DFT results

Q: What does PBEsol+DMFT at 600 K with a fixed double counting, paramagnetic give for Hf4Ni3As8 in P-4m2?
A: The PM-state E_gap (DMFT) is 0.0 eV, the correlation-induced mass enhancement calculated with DMFT is 1.08, the γ_DMFT per f.u. is 9.5 mJ/(mol K²), the largest instantaneous local magnetic moment along one axis from DMFT is 0.97 μB and the largest persistent on-site moment along one axis in the paramagnetic DMFT solution is 0.04 μB.

Task: estimate the r2SCAN+D4 result for a (110) slab of dimorphite (As₄S₃).
Answer: surface energy γ 0.1 J/m^2

Q: What does r2SCAN give for hexagonal MnNiGe?
A: The stabilization energy of the lowest collinear or noncollinear state relative to the ferromagnet is 17 meV per magnetic atom.

Task: estimate the the RPA on the volume (on r2SCAN's orbitals) result for orthorhombic Li₂NbO₃ in Immm.
Answer: RPA atomic volume 9.17 Å³/atom